DFT-PBE predicts that Ca2Mg2Pd6Pt3Al6 in R-3m has a formation enthalpy of -0.9 eV per atom.

r2SCAN+rVV10 gives SO2 in Aea2 a formation enthalpy of -1.1 eV per atom.

DFT (r2SCAN) gives PbSnO3 in Pnma, No. 62 a formation enthalpy of -1.5 eV per atom.

r2SCAN+U+rVV10 gives FeWCl5 in C2/m, No. 12 a formation enthalpy of -1.1 eV per atom.